First-principles data

Within PBEsol ΔSCF on r²SCAN geometries, the (S$_{\mathrm{O}}$–Zr$_{\mathrm{Hf}}$) defect complex in m-hafnia (charge 0, on the O site with 3 Hf at 2.04 to 2.14 Å, atom: Hf with 6 O at 2.04 to 2.33 Å and 1 S at 2.37 Å, 2.4 Å from the defect) (remark: such values missed their lab check, which had only other elements; the frozen core may make Hf's shifts 10 to 20% too large) is found to have a core-level Hf 4f binding-energy shift (relative to the perfect crystal) of -0.26 eV.
Within r²SCAN on HSE06 geometries, the point defect Ir$_{\mathrm{Al}}$ in α-aluminum oxide (charge +2, spin 1, about C1 symmetry, nucleus: Ir with 6 O at 1.87 to 1.98 Å, part of the defect and with the most spin) is found to have a net spin on the atom (in its Voronoi cell) of 1.133 electrons.